DFT results

Within rVV10, orthorhombic CdSn5O6 (Pmm2, orthorhombic) is found to have a D(E) averaged from about 0.4 eV below to about 0.4 eV above E_F of 0.123 states/eV per atom.